{"compound": "ordered In0.2Ga0.8P0.2As0.8(11-20) surface", "space_group": "R3m", "system": "8.1 Å film", "method": "vdW-DF3-opt1", "remark": "doubtful: it includes the strain energy of another functional's geometry", "surface energy σ [J/m^2]": 0.68}